rev-vdW-DF2 run on CH3CH2CH2CH2/Ru(0001) adsorption system finished: shortest bond from adsorbate C to surface Ru = 2.18 Å, shortest bond from adsorbate H to surface Ru = 1.96 Å, longest C-H bond length within the adsorbate = 1.16 Å, longest C-C bond length within the adsorbate = 1.53 Å